hexagonal beta-CuCNS, Pb_Cu, site fraction 1/8; DFT (LDA); total spin magnetic moment of the cell 1 μB; maximum local spin moment 0.203 μB
rhombohedral MgHgS2 (magnesium mercury sulfide) [R-3m, #166]; DD-r2SCANH; calculated widest band gap in the vicinity of the Fermi level 2.886 eV; calculated highest occupied to lowest unoccupied eigenvalue gap 2.886 eV